According to HSE06 hybrid DFT, La3Y2Si2O12 (space group C2/m) (remark: doubtful: the cell and its end members may not have kept one structure) has a mixing energy relative to Y5Si2O12 and La5Si2O12 in the C2/m structure of -0.654 meV atom⁻¹.